- CePtCd (P-62m): DFT (r2SCAN) field gradient Vzz (Cd) 3.65 ×10²¹ V/m², field gradient's asymmetry (Cd) 0.62
- monoclinic Cr(SO4)2Cl (C2/m): r²SCAN+U+rVV10 formation energy -1.3 eV per atom
- orthorhombic BaSrAgGe3 (Fmmm): DFT (r2SCAN) states at the Fermi level per eV per atom of its element (Ba 5d) 0.35, states at the Fermi level per eV per atom of its element (Sr 4d) 0.14, states at the Fermi level per eV per atom of its element (Ag 4d) 0.017, states at the Fermi level per eV per atom of its element (Ge 4s) 0.013, states at the Fermi level per eV per atom of its element (Ge 4p) 0.15
- monoclinic C8H16CaO9P2 (C2/c): r²SCAN+rVV10 volume 10 Å³ per atom
- CaSc2O4 (Pnma): DFT (r2SCAN) field gradient Vzz (Ca) 0.70 ×10²¹ V/m², field gradient's asymmetry (Ca) 1, quadrupole coupling size (Ca) 0.688 MHz, highest NQR line (Ca) 0.132 MHz
- monoclinic MgNi6Al3 (P2_1/m): DFT (r2SCAN) shear modulus 65.3 GPa, Young's modulus 172 GPa, Poisson ratio 0.32, density 6.45 g/cm³, hydrostatic bulk modulus 160 GPa, universal anisotropy index 3.3
- rhombohedral Sc4Ni2CuAg (R-3m): DFT (r2SCAN) absorption of a small sphere in water (400 to 700 nm) 22 μm²/μm³, absorption of a small sphere in water (700 to 1350 nm) 11 μm²/μm³
- TiPtAl (P-62c): DFT (r2SCAN) formation energy -1.0 eV per atom